Computed values

ZnAl (space group P4/nmm) / DFT-r2SCAN / imaginary part of the interband dielectric function at 0.5 eV: 93 / imaginary part of the interband dielectric function at 0.75 eV: 139 / imaginary part of the interband dielectric function at 1 eV: 71 / imaginary part of the interband dielectric function at 1.25 eV: 32 / imaginary part of the interband dielectric function at 1.5 eV: 17 / imaginary part of the interband dielectric function at 2 eV: 35
Na6Mo10O33 (space group P-1) / r2SCAN shifted to the HSE06 gap / lowest photon energy with direct absorption coefficient α_dir ≥ 1 μm⁻¹: 4.51 eV / theoretical absorption onset relative to the band gap: 0.12 eV / lowest photon energy with direct absorption coefficient α_dir ≥ 10 μm⁻¹: 4.81 eV / absorption coefficient at 589 nm from direct transitions: 0.00 per μm / theoretical maximum power conversion efficiency of a 0.5 μm thick solar cell from direct absorption: 0.0 %
C17H13BrN4O2 (space group #2) / r2SCAN+rVV10 / mean net atomic charge of C from Bader analysis: 0.39 e / mean net atomic charge of H from Bader analysis: 0.09 e / mean net atomic charge of O from Bader analysis: -1.23 e / mean net atomic charge of N from Bader analysis: -1.29 e / mean net atomic charge of Br from Bader analysis: -0.07 e
RaLa2ZnO5 (space group #140) / DFT-r2SCAN / basal-plane hole effective mass: 1.5 m0 / c-axis hole effective mass: 1.4 m0
La2AuAl6Ge4 (space group R-3m) / DFT-r2SCAN / partial DOS of La 5d states at EF per eV and La atom: 0.63 / partial DOS of La 4f states at EF per eV and La atom: 0.084 / partial DOS of Au 5d states at EF per eV and Au atom: 0.023 / partial DOS of Al 3p states at EF per eV and Al atom: 0.11 / partial DOS of Ge 4s states at EF per eV and Ge atom: 0.023 / partial DOS of Ge 4p states at EF per eV and Ge atom: 0.13
RhInGe (space group #189) / DFT-r2SCAN / Rh–Ge nearest-neighbor distance: 2.59 angstrom / Rh–In nearest-neighbor distance: 2.75 angstrom
CaCoPN (space group P4/nmm) / DFT-HSE06 / theoretical energy gap: 0.0 eV
CuCo5Se8 (space group F-43m) / DFT-r2SCAN / Co–Se nearest-neighbor distance: 2.35 angstrom / Cu–Se nearest-neighbor distance: 2.37 angstrom
SrAu2Bi (space group #225) / r2SCAN+rVV10 / D(EF): 0.51 per eV per atom
Zr4AuZnC2 (space group #187) / DFT-r2SCAN / reflectance at a wavelength of 450 nm: 45 % / reflectance at a wavelength of 550 nm: 34 % / reflectance at a wavelength of 633 nm: 35 % / reflectance at a wavelength of 650 nm: 36 %
α″-Fe8N / DFT-r2SCAN / principal component of the electric field gradient at the nitrogen site: -1.78 ×10²¹ V/m² / (Vxx − Vyy)/Vzz at the N site: 0.00 / magnitude of the N quadrupole coupling constant: 0.880 MHz / maximum nitrogen nuclear quadrupole resonance (NQR) frequency: 0.660 MHz
RbKSrH4 (space group #107) / r2SCAN+rVV10 / energy above the convex hull: 78 meV atom⁻¹ / cohesive energy per atom: 2.25 eV per atom / ρ_calc: 2.23 g/cc